Computed values

With DFT (PBEsol), we obtain for Mo2Co in No. 225 a density of states within about 0.2 eV of the Fermi energy of 1.252 states/eV per atom and a Fermi-surface average of vF of 3.438 10⁵ m/s. With DFT-LDA, we obtain for AgAs2 in No. 139 a density of states within about 0.2 eV of the Fermi energy of 0.321 states/eV per atom and a Fermi-surface average of vF of 10.12 10⁵ m/s.